First-principles data

| Crystal | Space group | System | Method | Remark | Result |
|---|---|---|---|---|---|
| the second intermediate in the aqueous cleavage of the Si-N bond of Si(NHSiH3)(NH2)2-NHSiH3 (a cluster model of silicon nitride) by HF2⁻ with NH4⁺ | - | 3 further explicit waters, etchant at 1 mol/L, its parts already together, associative path; at this point: adduct | ωB97M-V/SMD//B3LYP-D4 | - | Wiberg bond index (WBI) for the Si-N bond to the departing group 0.80; net atomic charge of the silicon centre from intrinsic atomic orbitals 1.78 e; leaving-nitrogen IAO charge -1.17 e; Si-F Wiberg bond order (new bond) 0.46 |
| wurtzite aluminium nitride | - | pair made of Hf on the Al site and the N self-interstitial (Hf_Al–N_i), charge +1, spin 1/2, about C1 symmetry, nucleus: N with 4 Al at 1.86 to 1.90 Å, 3.68 Å from the atom with the most spin, mean of 2 alike | HSE06 | - | isotropic ¹⁴N hfcc 6.11 MHz; nitrogen-14 anisotropic hyperfine parameter (A∥ − a)/2 1.63 MHz; quadrupolar coupling constant CQ for nitrogen-14 -0.44 MHz; electric field gradient asymmetry parameter 0.57; Voronoi spin population of the atom 0.029 electrons; Ns↑ − Ns↓ in the atom's PAW sphere 0.002 electrons |
| amorphous indium-gallium oxide (3:1 In:Ga) | - | O atom (bonded to 4 In; 3.22 Å from the defect) at interstitial H (charge +1; as a hydroxyl; nearest metals Ga at 2.4 Å, In at 2.6 Å, In at 2.7 Å, In at 2.8 Å and In at 3.1 Å) | LAK on r2SCAN geometries | such values missed their lab check; a learned potential made the glass; the sign means little, as η is near 1 | electric quadrupole coupling constant C_Q of the O-17 nucleus -2.06 MHz |
| vacant As site near the boundary between HfO2 and GaAs(110) | - | depth 7.1 Å into GaAs from interface 1 (top GaAs(110)/HfO2 interface), bonded to 4 Ga | HSE06 | one site in one model; one charge is only metastable; the defect moves or rebonds away from this site; this method missed its lab check; includes rebonding | ε_vert(-1→-2) − E_VBM(GaAs) 1.61 eV; Franck-Condon shift in the final state of the -1 → -2 charge transition 0.30 eV; ε_vert(-2→-1) − E_VBM(GaAs) 0.49 eV; Franck-Condon shift in the final state of the -2 → -1 charge transition 0.83 eV; total mass-weighted displacement, -1/-2 18.5 amu^½ Å |
| IGZO | No. 160 | Cr on the In site (Cr_In), ordered supercell, q = 0, 3 unpaired spins, defect density 1e20 cm⁻³ | r2SCAN + T-matrix and Boltzmann transport | this method missed its lab check; leaves out scattering by the defect's spin or reorientation; the real, disordered material conducts heat much less well | lattice thermal conductivity along the c axis at 300 K 16.6 W/(m·K) |
| the aqueous cleavage of the Sn-O bond of SnF3-OSn(OH)3 (a cluster model of SnO2) by H2O2 (keeping its O-O bond) | - | 3 further explicit waters, etchant at 1 mol/L, a path on which the metal first binds the new group | PBE0-D3(BJ)/SMD//B3LYP-D4 | this method missed its lab check; includes the metal's uptake of water; the metal may hold too few waters; forms with a further bridge, which can be much lower, were left out | Gibbs free energy of association of the separated reactants into the reactant complex at 25 °C -126.6 kJ mol⁻¹; relative Gibbs energy of TS1 (Sn-O formation, 25 °C, separated reactants taken as zero) -81.6 kJ mol⁻¹; G(first intermediate) − G(separated reactants) at 25 °C (intermediate with the bond intact and a new non-water group on the metal) -104.8 kJ mol⁻¹; Gibbs free energy change from the isolated reactants to the second transition state (involving 2 H transfers) at 25 °C -84.4 kJ mol⁻¹; ΔG of the second intermediate vs. separated reactants (bond intact, new ligand other than H2O on the metal, 25 °C) -128.7 kJ mol⁻¹; ΔG‡ for Sn-O bond cleavage via TS3 measured from the separated reactants at 25 °C -80.0 kJ mol⁻¹ |
| gaseous SnCl2(AsH3) | - | name: (arsine)dichlorotin | G0W0@ωB97X-D3(BJ)//ωB97X-D3(BJ) | not checked against measurements | EB of occupied level 2 (numbered from the HOMO, degenerate levels grouped) 10.6 eV; EB of occupied level 3 (numbered from the HOMO, degenerate levels grouped) 10.7 eV; EB of occupied level 4 (numbered from the HOMO, degenerate levels grouped) 11.1 eV; EB of occupied level 5 (numbered from the HOMO, degenerate levels grouped) 11.6 eV; EB of occupied level 6 (numbered from the HOMO, degenerate levels grouped) 12.2 eV; EB of occupied level 7 (numbered from the HOMO, degenerate levels grouped) 12.2 eV |
| RuO4 adsorbed on Ru(0001) precovered with 5.9 CO per nm² | - | 1.02 nm² cell | optB88-vdW//rev-vdW-DF2 | the same calculation in rev-vdW-DF2 missed its lab check on clean surfaces; an adsorbed state may be short-lived; it may split as it lands | Ead (negative = bound) -3.96 eV |
| monoclinic ZrO2 | P21/c | Si on Zr's site next to a vacancy of O, charge -1, spin 1/2, on the O site with 3 Zr at a mean 2.09 Å, about C1 symmetry, nucleus: O with 3 Zr at 2.06 to 2.15 Å, 2.95 Å from the atom with the most spin | HSE06 | - | ¹⁷O hyperfine coupling (Axx + Ayy + Azz)/3 -12.4 MHz; ¹⁷O anisotropic hfi parameter (A∥ − a)/2 -1.14 MHz; ¹⁷O NQCC -0.87 MHz; electric field gradient asymmetry parameter 0.52; Voronoi spin population of the atom 0.020 electrons; Ns↑ − Ns↓ in the atom's PAW sphere 0.001 electrons |
| Si3H8* scission to SiH3SiH2SiH2* + H* on Si-terminated RhSi (011) (MnP structure type, axis convention b < a < c) precovered by 10.1 F nm⁻² | - | cell cross-section 1.58 nm^2 | harmonic transition-state theory on optB88-vdW//rev-vdW-DF2 | the same calculation in rev-vdW-DF2 missed its lab check on clean surfaces' barriers; the layer has a lower arrangement that the search missed; the surface itself rearranges; counts from the reactant's rearranged layer; may include a further rebuilding of the surface; a lower path, on which other bonds change too, may exist; the barrier may be too low, as DFT didn't follow the whole path; any barrier to entering the layer is left out; DFT didn't follow the whole path | log10 of the reactive sticking probability at 300 °C, assuming no blocking by the layer 0.0 |
| atomic H coadsorbed with a pre-existing CH3 adlayer (7.4 nm⁻²) on Si-terminated Mo3Si(110) | - | cell cross-section 1.35 nm^2 | rev-vdW-DF2 | the layer rearranges into a lower form than its reference | smallest bond length between H of the adsorbate and Mo of the surface 1.93 angstrom |
| amorphous Ga2O3 | - | Ga atom (bonded to 4 O; 3.63 Å from the defect) at interstitial H (charge +1; as a hydroxyl; nearest metals Ga at 2.3 Å, Ga at 2.4 Å, Ga at 2.4 Å, Ga at 2.5 Å and Ga at 2.9 Å) | HSE06 on r2SCAN geometries | such values missed their lab check; a learned potential made the glass | nuclear quadrupole coupling constant C_Q of ⁷¹Ga 21.3 MHz |
| rutile SnO2 | P42/mnm | Si on Sn's site, net spin 1 μB at charge +1 and 0 μB at charge 0 | r2SCAN | one charge would lose its carrier to a band; such energies were too low in their lab check | Eem for electron capture at q = +1 (vertical, if radiative) 1.50 eV; optical ionization energy (vertical) for hole detrapping from charge +1 0.28 eV |
| hydroxylated wz-ZnO(10-10) surface bearing 3.0 terminal and 3.0 bridging OH plus 3.0 H2O per nm² | - | reaction O-H* + AlCl3 → O-AlCl2* + HCl (first ligand exchange), periodic surface cell, 1.34 nm² | rev-vdW-DF2//r2SCAN+rVV10 | not checked against measurements; other bonds change too | adsorption energy before reaction (negative if bound) -2.23 eV; energy of reaction between isolated reactants and isolated products -1.56 eV; E(adsorbed products) − E(separated reactants), before desorption -1.83 eV; product desorption energy 0.27 eV |
| c-elemental silicon | - | pair made of a substitutional Ge impurity and F at an interstitial site (Ge_Si–F_i), total magnetization (μB): 1 for q = 0, 0 for q = -1, metastable minimum for q = -1 | DD-r2SCAN + one-dimensional multiphonon theory with HSE06 coupling | one charge is never the lowest (negative U); it has rearranged away from the named sites; the pair isn't bound at some charges; one charge would lose its carrier to a band; such values missed their lab check badly, and real capture can be far faster | electron trapping cross-section at 300 K, direct multiphonon mechanism, trap charge 0 before capture 2.2e-15 cm² |
| β-trisilicon tetranitride | - | C on the Si site (C_Si), spin magnetic moments of 1 and 0 μB in charge states -3 and -4, respectively | DD-r2SCAN | one charge is never the lowest (negative U); it has rearranged away from the named sites; the same atoms are lower as another defect; an unsure charge correction | (-4/-3) CTL above the VBM 6.01 eV; (-4/-3) CTL below the CBM 0.94 eV |
| wurtzite GaN | P63mc | interstitial F, charge +1 | r2SCAN | its structure depends on the supercell's size | shortest F–N interatomic distance 1.53 angstrom; shortest F–Ga interatomic distance 1.92 angstrom; distance from F to each of its 2nd to 3rd closest Ga neighbors 2.43 angstrom; distance from F to each of its 2nd to 3rd closest N neighbors 2.54 angstrom |
| IrF6* → IrF5* + F* on Ir(111) precovered with 5.8 CO/nm² | - | cell cross-section 1.03 nm^2 | r2SCAN+rVV10//rev-vdW-DF2 | the same calculation in rev-vdW-DF2 missed its lab check on clean surfaces' barriers; it binds differently on the clean surface | ΔΔE_TS (covered − clean, each vs. gas phase) -0.12 eV |
| CHCHCCHC* → CHCHCCH* + C* step on the mixed Mo/Si-terminated (110) surface of tetragonal MoSi2 | - | - | r2SCAN+rVV10//rev-vdW-DF2 | the same calculation in rev-vdW-DF2 missed its lab check | Ea from the adsorbed reactant 1.40 eV |
| wurtzite CdS (P63mc) with an Al-for-Cd substitution level of 2.78%, 5.5×10²⁰ per cm³ | - | neutral dopants in a periodic supercell, lattice constants fixed at the undoped r2SCAN+rVV10 values, without SOC | HSE06 on r2SCAN geometries | not checked against measurements | EV(doped) − EV(undoped) with the host cores aligned -0.042 eV; VBM spectral weight 92 %; proportion of the VBM wavefunction residing on Al 0.1 %; shift of the conduction band minimum on doping, referenced to the host atomic cores -0.118 eV; remaining spectral weight at the bottom of the conduction band 99 %; aluminum character of the conduction band edge 1.2 % |
| interstitial O atom in the vicinity of the a-Al2O3/a-InGaZnO4 interface | - | 4.4 Å inside a-InGaZnO4 from interface 1, coordinated by 2 O (q = +2) or by 2 Ga and 1 Zn (q = -2) | HISS | one site in one model; a metastable level in HSE06; includes a wider rearrangement of the stack; the defect moves or rebonds away from this site; not converged with the cell's size; the same calculation in HSE06 missed its lab check | Fermi level above the amorphous InGaZnO4 VBM at which charge states -1 and -2 have equal formation energy 1.85 eV |
| vapor-phase SiF2 insertion into a bond of SiBr4 producing SiBr3SiBrF2 | - | - | transition-state theory with Eckart tunneling on PBE0-D3(BJ)//ωB97X-D3(BJ) | the same calculation in ωB97M-V missed its lab check on rates; may be far slower at low pressure | log10 of the bimolecular rate constant in cm³/(molecule·s) at 100 °C (high-pressure limit) -20.3; log10 of the bimolecular rate constant in cm³/(molecule·s) at 200 °C (high-pressure limit) -19.0; log10 of the bimolecular rate constant in cm³/(molecule·s) at 300 °C (high-pressure limit) -18.2; log10 of the bimolecular rate constant in cm³/(molecule·s) at 400 °C (high-pressure limit) -17.6 |
| AlMo3 | No. 223 | Cr3Si structure, under uniaxial tensile stress along [111] | r2SCAN | - | tensile stress (true) at 1% extension 2.85 GPa; tensile stress (true) at 2.5% extension 6.92 GPa; tensile stress (true) at 5% extension 13.2 GPa; tensile stress (true) at 7.5% extension 18.7 GPa; tensile stress (true) at 10% extension 23.3 GPa; tensile stress (true) at 12.5% extension 27.2 GPa |
| iridium monosilicide | No. 62 | P at an interstitial site (P_i), host Si forced off its site and replaced there by P, exposed to 1 bar PH3 + 1 bar H2, compound formation suppressed | RPBE on rescaled r2SCAN geometries | not checked against measurements; the lowest interstitial has a host atom off its site, which may take a high barrier to reach; in the undisturbed crystal it would dissolve less, bind to vacancies more strongly and perhaps move faster | base-10 logarithm of the solid solubility of phosphorus at 100 °C in atoms per matrix atom -27.1; base-10 logarithm of the solid solubility of phosphorus at 400 °C in atoms per matrix atom -14.6; base-10 logarithm of the solid solubility of phosphorus at 800 °C in atoms per matrix atom -8.7 |
| gas-phase reaction MoH2Cp2 + Si(OH)(CH3)(OSiH3)2 → MoH(OSi(CH3)(OSiH3)2)Cp2 + H2 | - | second reactant: a molecular model of a silanol beside a methyl; surface modeled: a low-k organosilicate | ωB97M-V//ωB97X-D3(BJ) | - | Eckart transmission coefficient for the highest-energy transition state at 100 °C 1.3; Eckart transmission coefficient for the highest-energy transition state at 200 °C 1.2; Eckart transmission coefficient for the highest-energy transition state at 300 °C 1.1; Eckart transmission coefficient for the highest-energy transition state at 400 °C 1.1 |
| individual Bi atom on the (0001) surface of Hf | - | - | PBEsol | the same calculation in r2SCAN+rVV10 missed its lab check on barriers | adatom migration barrier for hopping in the most favourable direction 0.096 eV |
| alpha-Al2O3 | R-3c | Mg on Al's site next to Mg on Al's site, charge -1, spin 1/2, about C1 symmetry, nucleus: O with 4 Al at 1.87 to 2.02 Å, 2.51 Å from the atom with the most spin | DD-PBE0 on HSE06 geometries | the sign means little, as η is near 1 | ¹⁷O NQCC -1.00 MHz |
| gas-phase ligand-exchange TS for Al(C2H5)(CH3)Cl + Zn(C2H5)2 → Al(C2H5)2Cl + Zn(C2H5)(CH3) | - | singlet reaction channel | ωB97X-D3(BJ) | - | distance between the Zn and C atoms of the bond being made 2.35 angstrom; Mayer bond order of the forming Zn-C bond 0.34 |
| amorphous indium-zinc oxide (2:1 In:Zn) | - | O vacancy holding one H (charge 0; as H on metal; the missing O was bonded to 2 In and 2 Zn; nearest metals Zn at 1.8 Å, Zn at 2.1 Å, In at 2.5 Å, In at 2.8 Å and In at 3.1 Å) | LAK on r2SCAN geometries | not checked against measurements; a learned potential made the glass; it may ionize in a larger cell; this form is never the stable one in HSE06 | standard deviation σ of the entire In, Ga and H hyperfine pattern in ESR 437.1 mT; standard deviation of the full EPR spectrum due to In, Ga and H hyperfine splittings excluding the largest-contributing nucleus 11.2 mT; spin delocalization (participation ratio, fraction of the ~170-atom cell) 0.042 |
| amorphous gallium-zinc oxide (1:2 Ga:Zn) | - | O atom (bonded to 1 Ga and 3 Zn; 3.72 Å from the defect) at an O vacancy holding two H (charge 0; as two H on metals; the missing O was bonded to 1 Ga and 3 Zn; nearest metals Ga at 1.7 Å, Zn at 2.2 Å, Zn at 2.4 Å, Zn at 2.5 Å and Zn at 3.3 Å) | r2SCAN | such values missed their lab check; a learned potential made the glass; includes a lasting rearrangement of the glass | electric quadrupole coupling constant C_Q of the O-17 nucleus -2.56 MHz; quadrupolar asymmetry parameter ηQ 0.34 |
| hafnon (hafnium orthosilicate) | - | Mn on the Hf site (Mn_Hf), charge +2, spin 5/2, about Cs symmetry, nucleus: Hf with 8 O at 2.07 to 2.34 Å, 3.37 Å from the atom with the most spin | HSE06 | - | Voronoi spin population of the atom 0.001 electrons |
| indium(III) antimonide | No. 216 | under (111)[1-10] shear, all other stress components relaxed | PBEsol | - | true shear stress τ at γ = 1.4% 0.22 GPa; true shear stress τ at γ = 3.5% 0.58 GPa; true shear stress τ at γ = 7% 1.13 GPa; true shear stress τ at γ = 10.5% 1.63 GPa; true shear stress τ at γ = 14% 2.05 GPa; true shear stress τ at γ = 17.5% 2.38 GPa |